Crystal & Space group & Case & Method & Remark & Result & experiment \\
\hline
tetragonal Ca$_{3}$Sc$_{2}$O$_{6}$ & I4/mmm, No. 139 & in the Ca$_{3}$Al$_{2}$O$_{6}$ lattice & r2SCAN+D3(BJ) & - & lowest ω$_{opt}$(Γ) (< 0 if imaginary) 83.98 cm⁻¹; mean electronic dielectric constant ε$_{∞}$ 3.971; n$_{avg}$ (long-wavelength limit, mean over directions) 1.993; extraordinary minus ordinary refractive index -0.018 & - \\
trigonal YInGa$_{2}$N$_{4}$ & P3m1, No. 156 & - & PBEsol & - & lowest ω$_{opt}$(Γ) (< 0 if imaginary) 52.45 cm⁻¹ & - \\
cubic TaPt$_{3}$ & Pm-3m, No. 221 & - & r2SCAN & - & lowest ω$_{opt}$(Γ) (< 0 if imaginary) 98.24 cm⁻¹ & - \\
tetragonal MnInAl$_{2}$ & I4/mmm, No. 139 & - & PET-OMat-S (machine-learned potential) & - & lowest ω$_{opt}$(Γ) (< 0 if imaginary) 90.64 cm⁻¹ & - \\
rhombohedral LuLiSSe & R-3m, No. 166 & - & r2SCAN & - & lowest ω$_{opt}$(Γ) (< 0 if imaginary) 62.53 cm⁻¹; mean electronic dielectric constant ε$_{∞}$ 5.728; n$_{avg}$ (long-wavelength limit, mean over directions) 2.393; extraordinary minus ordinary refractive index -0.076 & - \\
tetragonal ordered SrS$_{0.5}$Te$_{0.5}$ & P4/nmm, No. 129 & - & PBEsol & - & lowest ω$_{opt}$(Γ) (< 0 if imaginary) -26.83 cm⁻¹; mean electronic dielectric constant ε$_{∞}$ 5.602; n$_{avg}$ (long-wavelength limit, mean over directions) 2.367 & - \\
orthorhombic NbB$_{4}$ & Immm, No. 71 & - & r2SCAN & - & lowest ω$_{opt}$(Γ) (< 0 if imaginary) 312.4 cm⁻¹ & - \\
trigonal MoHgInF$_{6}$ & P312, No. 149 & - & HSE06 & doubtful: two programs disagree under PBEsol & lowest ω$_{opt}$(Γ) (< 0 if imaginary) -111.1 cm⁻¹ & - \\
NbWMoO9 & P3m1 & - & PET-OMat-S (machine-learned potential) & - & lowest ω$_{opt}$(Γ) (< 0 if imaginary) 116.2 cm⁻¹ & - \\
cubic YZrZn$_{4}$ & F-43m, No. 216 & in the YZrAl$_{4}$ lattice & r2SCAN & - & lowest ω$_{opt}$(Γ) (< 0 if imaginary) 95.71 cm⁻¹ & - \\
rhombohedral Li$_{4}$HgN$_{2}$ & R-3m, No. 166 & - & PBEsol & - & lowest ω$_{opt}$(Γ) (< 0 if imaginary) 156.5 cm⁻¹; mean electronic dielectric constant ε$_{∞}$ 6.405; n$_{avg}$ (long-wavelength limit, mean over directions) 2.531 & - \\
AlB2-type TiB2 & P6/mmm & -2.25% uniaxial strain along [11-20], other dimensions held & PBEsol & - & lowest ω$_{opt}$(Γ) (< 0 if imaginary) 526.8 cm⁻¹ & - \\
cubic PdAu$_{7}$ & Fm-3m, No. 225 & - & PBEsol & - & lowest ω$_{opt}$(Γ) (< 0 if imaginary) 61.52 cm⁻¹; electron-phonon coupling strength λ 0.150; average distance an electron travels between collisions at 300 K 35.14 nm & - \\
cubic MgHf$_{3}$P$_{4}$ & Pm-3m, No. 221 & - & HISS & - & lowest ω$_{opt}$(Γ) (< 0 if imaginary) 77.61 cm⁻¹ & - \\
tetragonal Ti$_{3}$Au & P4/mmm, No. 123 & (001) biaxial strain, ε = +1% & PET-OMAD-S (machine-learned potential) & - & lowest ω$_{opt}$(Γ) (< 0 if imaginary) 95.70 cm⁻¹ & - \\
orthorhombic SnZn$_{4}$Se$_{5}$ & Imm2, No. 44 & - & r2SCAN & - & lowest ω$_{opt}$(Γ) (< 0 if imaginary) 22.47 cm⁻¹ & - \\
2H-SiC & P63mc & +0.75% biaxial strain in the (11-20) plane & r2SCAN & - & lowest ω$_{opt}$(Γ) (< 0 if imaginary) 270.8 cm⁻¹; lattice thermal conductivity at 300 K, averaged over x, y and z 417.4 W m⁻¹ K⁻¹; lattice thermal conductivity κ$_{⊥}$ (normal to c) at 300 K 437.7 W m⁻¹ K⁻¹; κ$_{ph}$ ∥ c at 300 K 377.0 W m⁻¹ K⁻¹; Tr(κ$_{L}$)/3 at 300 K with zero isotopic mass variance 468.8 W m⁻¹ K⁻¹ & unstrained SiC (4H, P63mc): thermal conductivity 5 W/(cm K), or 500 W/(m K); unstrained SiC (6H, P63mc): thermal conductivity 490 W/(m K) (single crystal, in the basal plane, 300 K, high purity), thermal conductivity 273 W/(m K) (single crystal, along c, 300 K, semi-insulating) \\
tetragonal Ni$_{8}$Ga & I4/mmm, No. 139 & - & PBEsol & - & lowest ω$_{opt}$(Γ) (< 0 if imaginary) 167.3 cm⁻¹ & - \\
hexagonal CePdP & P6$_{3}$/mmc, No. 194 & - & PBEsol & - & lowest ω$_{opt}$(Γ) (< 0 if imaginary) 50.42 cm⁻¹ & - \\
tetragonal LaCoSi & I4$_{1}$md, No. 109 & - & r2SCAN & - & lowest ω$_{opt}$(Γ) (< 0 if imaginary) 44.15 cm⁻¹ & - \\
monoclinic Mg$_{2}$Hg$_{4}$Se$_{5}$S & Cm, No. 8 & - & r2SCAN & - & lowest ω$_{opt}$(Γ) (< 0 if imaginary) 21.91 cm⁻¹ & - \\
trigonal YSc$_{3}$In$_{2}$N$_{6}$ & P3m1, No. 156 & - & HISS & - & lowest ω$_{opt}$(Γ) (< 0 if imaginary) 81.86 cm⁻¹ & - \\
PbZn4Te5 & Imm2 & - & r2SCAN & - & lowest ω$_{opt}$(Γ) (< 0 if imaginary) 20.62 cm⁻¹ & - \\
TaMoN2 & P-6 & - & PET-OMat-S (machine-learned potential) & - & lowest ω$_{opt}$(Γ) (< 0 if imaginary) 136.7 cm⁻¹ & - \\